Simulation summary

Nb on Mg's site in MgO in Fm-3m (charge +1, spin 1, about D4h symmetry, nucleus: Nb with 6 O at 2.11 to 2.18 Å, part of the defect and with the most spin) was studied in PBEsol on HSE06 geometries (remark: transition-metal guests' couplings missed their lab check; much of the isotropic part may be the PAW potential's error; the PAW potential put a test molecule's isotropic part far off; the orbital term is left out, and may be large), where its isotropic ⁹³Nb hyperfine coupling a equals -149 MHz.